Calculated properties

DFT (LDA) predicts that the Ba$_2$SbSnP (0 1 0) surface in P2$_1$/m (thickness t = 4.6 Å) has an E$_{vac}$ − E$_{VBM}$ of 3.86 eV.
DFT-HSE06 predicts that the CsRb$_4$F$_5$ (1 0 0) surface in C2/m (thickness t = 11.6 Å) has an E$_{vac}$ − E$_{VBM}$ of 6.47 eV.
PBEsol+D3(BJ) predicts that the Bi$_5$Sb$_7$ (0 1 0) surface in Cm (thickness t = 6.6 Å) has an E$_{vac}$ − E$_{VBM}$ of 4.57 eV.
rev-vdW-DF2 predicts that a neutral Se antisite on the Pt site in a sheet of HfSnPtSe$_6$ (calculated in a cell of 36 atoms) has an E$_{vac}$ − E$_{VBM}$ of 6.02 eV.
DFT-PBEsol predicts that the Sc$_2$InAl$_2$N$_5$ (0 1 0) surface in Imm2 (thickness t = 8.8 Å) has an E$_{vac}$ − E$_{VBM}$ of 4.23 eV.
DFT (LDA) gives the CoPTe (0 0 1) surface in P2$_1$3 (thickness t = 5.8 Å) an E$_{vac}$ − E$_{VBM}$ of 4.85 eV.
DFT-r2SCAN gives the Cd$_4$HgTe$_5$ (0 1 0) surface in Cm (thickness t = 6.9 Å) an E$_{vac}$ − E$_{VBM}$ of 5.41 eV.
HISS+SOC gives the LiLuSTe (11$\bar{2}$0) surface in P3m1 (thickness t = 6.1 Å) an E$_{vac}$ − E$_{VBM}$ of 5.59 eV.
DFT-HSE06 predicts that the TlIn$_4$I$_5$ (1 0 0) surface in Immm (thickness t = 7.2 Å) has an E$_{vac}$ − E$_{VBM}$ of 5.10 eV.
r²SCAN+SOC gives the K$_2$LaReN$_4$ (1 0 0) surface in I$\bar{4}$ (thickness t = 6.1 Å) an E$_{vac}$ − E$_{VBM}$ of 2.75 eV.
DFT-r2SCAN predicts that a neutral Te antisite on the Ga site (next to 1 In, 1 Se and 2 Te) in a sheet of In$_6$Ga$_2$TeSe$_7$ (calculated in a cell of 32 atoms) has an E$_{vac}$ − E$_{VBM}$ of 5.61 eV.
DFT-HSE06 gives the NaLiCuF$_6$ (11$\bar{2}$0) surface in P312 (thickness t = 5.0 Å) an E$_{vac}$ − E$_{VBM}$ of 10.35 eV.